Simulation summary

1. O vacancy–F complex near the amorphous Al2O3/bixbyite In2O3(001) interface, 1.9 angstroms inside the Al2O3 (amorphous) from interface 1: DFT (r2SCAN) (remark: one site in one model; includes a wider rearrangement of the stack; a lower structure may be missing; not checked against measurements) binding energy (positive if bound) relative to interstitial F 5.2 Å into the amorphous Al2O3 (Fermi level at the VBM of bixbyite In2O3) 1.01 eV, binding energy (positive if bound) relative to interstitial F 5.2 Å into the amorphous Al2O3 (Fermi level at mid-gap of bixbyite In2O3) 1.01 eV, binding energy (positive if bound) relative to interstitial F 5.2 Å into the amorphous Al2O3 (Fermi level at the CBM of bixbyite In2O3) 1.01 eV
2. O vacancy with added F near the interface of amorphous Al2O3 on β-Ga2O3(-201), 1.1 angstroms inside the Al2O3 (amorphous) from interface 1: hybrid DFT (HSE06) (remark: one site in one model; a lower structure may be missing; not checked against measurements) binding energy (positive if bound) relative to interstitial F 5.2 Å into the amorphous Al2O3 (Fermi level at the VBM of β-Ga2O3) -1.94 eV, binding energy (positive if bound) relative to interstitial F 5.2 Å into the amorphous Al2O3 (Fermi level at mid-gap of β-Ga2O3) 3.77 eV